Simulation summary

crystal & case & theory & remark & a$_{iso}$(¹⁷O) [MHz] & anisotropic ¹⁷O hyperfine coupling constant b (A∥ = a + 2b) [MHz] \\
\hline
cubic yttria & Ge$_{Y}$-Va$_{O}$ pair, charge 0, spin 1/2, on the Y site with 6 O at a mean 2.28 Å, about C1 symmetry, nucleus: O with 4 Y at 2.21 to 2.35 Å, 3.86 Å from the atom with the most spin & r2SCAN on HSE06 geometries & this charge is never the stable one; in a test radical the isotropic part was over 25% off the all-electron value & -12.9 & -3.03 \\